Computed values

## Hf2Nb3MoN6 in Amm2
DFT (PBEsol) results
atomic volume: 10.6 Å³ per atom

## Ca2HfBiO6 in R3
rMS-RPBEl results
atomic volume: 14.5 Å³ per atom

## BaCu2TiS4 in I222, under 3 GPa
DFT (PBEsol) results
atomic volume: 20.3 Å³ per atom

## C6H12N2PdS4 in P-1, -2% biaxial strain in the (100) plane
r2SCAN+rVV10 results
atomic volume: 10.7 Å³ per atom